First-principles data

Within DFT (r2SCAN), ZrNbSi (#156) is found to have an elastic Debye temperature of 328.1 K. Within DFT (PBEsol), BeZnSeTe (#156) is found to have an elastic Debye temperature of 299.1 K.